compound, system, method, remark, result
α-cristobalite SiO2(101) with 4.9 F per nm², "etch step (*O)3SiF + ClF3(g) → (*O)2SiF2 + *OClF2 (ClF3 breaking the Si-O back bond), 1.63 nm² cell", RPBE//r²SCAN+rVV10, r2SCAN+rVV10 missed its lab check on barriers; a lower path may exist, activation energy from the adsorbed state 0.99 eV; transition state energy E_TS referenced to the free reactants 1.18 eV; ΔE‡_overall (maximum of E_j − E_i with state j after state i) 1.27 eV
otherwise H-covered Si(001)-2×1 with rebonded SB steps, "reaction SiCl4(g) → SiCl3* + Cl* (dissociative adsorption) at the two atoms of the upper terrace's last dimer (bare Si and bare Si), 4.73 nm² cell", HSE06-D3(BJ)//r²SCAN+rVV10 with a ωB97M-V cluster correction, r2SCAN+rVV10 missed its lab check on barriers; a barrierless path may exist, "activation energy from the adsorbed state 0.53 eV; relative energy of the transition state (zero = separated reactants) 0.01 eV; reverse activation energy 2.65 eV; overall barrier height, largest energy difference between any state and a later, higher one 0.53 eV"